crystal & space group & method & abs(d$_{33}$) [pC/N] \\
\hline
ZnScGaO4 & R3m & r2SCAN, for one domain at 0 K & 2.8 \\
zinc-blende magnesium telluride & - & r2SCAN, for one domain at 0 K & 0.0 \\
zinc-blende beryllium polonide & - & r2SCAN, for one domain at 0 K & 0.0 \\
ordered Mg$_{0.6}$Hg$_{0.4}$Se & I-4m2, #119 & r2SCAN, for one domain at 0 K & 0.0 \\
Zn$_3$Mn$_9$O$_{16}$ & P-4m2, #115 & r2SCAN+rVV10, for one domain at 0 K & 0.0 \\
brownmillerite Sr$_2$In$_2$O$_5$ & - & PBEsol, for one domain at 0 K & 9.6 \\
Zn$_2$GeSe$_4$ & I-4, #82 & r2SCAN, for one domain at 0 K & 0.0 \\
Bi2ZnB2O7 & Pba2 & r2SCAN, for one domain at 0 K & 0.4 \\
barium zincate & P3$_1$21, #152 & r2SCAN+rVV10, for one domain at 0 K & 0.0 \\
MgZrO3 & R3c & r2SCAN, for one domain at 0 K & 1.4 \\
Ca4MnTe5 & I-4 & r2SCAN+rVV10, for one domain at 0 K & 0.0 \\
BeO & F-43m & r2SCAN, for one domain at 0 K & 0.0 \\
CsBaCoF$_6$ & F-43m, #216 & r2SCAN+U, for one domain at 0 K & 0.0 \\
Cd$_2$ZnS$_3$ & Imm2, #44 & r2SCAN, for one domain at 0 K & 0.9 \\
Al$_5$Sb$_3$Te$_3$ & Pmm2, #25 & r2SCAN, for one domain at 0 K & 0.1 \\